Q: What does HSE06 give for aluminum-site palladium in wurtzite aluminum nitride (M_tot = 2 μ_B at q = +1, M_tot = 3 μ_B at q = 0) (remark: such barriers missed their lab check, and real ones can be far lower)?
A: The classical capture barrier from the configuration-coordinate curves (hole capture at charge 0) is 0.13 eV and the Marcus capture barrier (hole capture at charge 0) is 0.09 eV.